Computed values

| compound | space group | functional | result |
|---|---|---|---|
| Cu8Au3 | C2/m, no. 12 | DFT-r2SCAN | ε″ (interband, 0.5 eV) 56; ε″ (interband, 0.75 eV) 17; ε″ (interband, 1 eV) 6.5; ε″ (interband, 1.25 eV) 3.4; ε″ (interband, 1.5 eV) 2.2; ε″ (interband, 2 eV) 8.7 |
| C14H10BrN3 | Cc | r2SCAN+rVV10 | energy above the convex hull 315 meV/atom; E_coh 5.17 eV/atom; mass per unit volume 1.64 g/cm3 |
| RbLuHgTe3 | Cmcm | r2SCAN+rVV10 | mean Bader effective charge QB of Rb 0.80 e; mean Bader effective charge QB of Lu 1.84 e; mean Bader effective charge QB of Hg 0.01 e; mean Bader effective charge QB of Te -0.88 e |
| C15H11NO2 | P-1, no. 2 | r2SCAN + spin-orbit coupling | spin-splitting energy ΔE (VB) 0.00 meV; spin-splitting parameter α of the valence band 0.00 eV Å; CB spin splitting 0.00 meV; coefficient α of the linear-in-k spin splitting in the conduction band 0.00 eV Å |